DFT results

CsNaPtAs2 in Cmcm by AM05 => me* 0.42 m0
monoclinic CdMgZn2S3Se in Pm by WC => me* 0.16 m0
Zn2SnGeN4 in Pc by PBEsol => me* 0.11 m0
In2AlNP2 in Imm2 by HSEsol => me* 0.12 m0
monoclinic BiCaBS4 in C2/m by HISS+SOC => me* 0.44 m0
triclinic ZnAs2F12 in P-1, isolated sheet, 2 monolayers by r2SCAN+D3(BJ) => me* 0.70 m0
monoclinic Al4AsPSb2 in C2 by PBEsol (remark: doubtful) => me* 0.31 m0
monoclinic PdBa2PH in P2_1/m by r2SCAN => me* 0.64 m0
SnGe2SiSe8 in P2 by LAK => me* 1.12 m0
tetragonal AlHgCdCuSe4 in I-4 by r2SCAN => me* 0.07 m0
triclinic In3Lu3Te2Se4 in P1 by PBEsol (remark: doubtful: it relaxed to a cell whose proportions differ from the given one's by over 8%) => me* 0.28 m0
rhombohedral BaTiO3 in R3m by mBJ => me* 2.40 m0; vs expt.: BaTiO3 (P4mm): electron mass = 6.5 m_e
AsSe2 in C2, sheet, 2 layers by r2SCAN+D3(BJ) (remark: doubtful) => me* 1.69 m0
monoclinic HfSSe in C2/c, isolated sheet, number of layers: 1 by LDA (remark: doubtful) => me* 0.34 m0
monoclinic Zr2O2TeS in Cm by r2SCAN+D3(BJ) (remark: doubtful: the gap is so narrow that the bands may be inverted) => me* 0.96 m0
rhombohedral ZrBi3Ag3S8 in R-3m by PBEsol (remark: doubtful) => me* 0.26 m0
KRb2Ag3O6 in P2/m by vdW-DF-C09 => me* 0.72 m0
monoclinic CdMgSSe in Cm by r2SCAN => me* 0.20 m0
tetragonal Sr2Ba2P2O in I4/mmm by LDA => me* 0.16 m0
monoclinic Pd2GeO6 in C2/m by PBEsol => me* 0.99 m0
ZnSnSCl2 in Cmcm by MS-B86bl => me* 0.67 m0
tetragonal PbCsCl2Br in P4/mbm by PBEsol => me* 0.23 m0
rhombohedral Cu2TeCl6 in R-3 by rev-vdW-DF2 => me* 0.78 m0
monoclinic Ge2Sb4STe7 in Pm by rVV10 (remark: doubtful: the gap is so narrow that the bands may be inverted) => me* 0.18 m0
orthorhombic SnAu2SrS4 in I222 by r2SCAN => me* 0.42 m0
trigonal BiInBa in P3m1 by r2SCAN (remark: doubtful) => me* 0.18 m0
monoclinic Zr3HfLi2N6 in Cm by PBEsol (remark: doubtful: it relaxed to a cell whose proportions differ from the given one's by over 8%) => me* 0.67 m0
orthorhombic Cu2ScYO2TeSe in Imm2 by PBEsol => me* 1.27 m0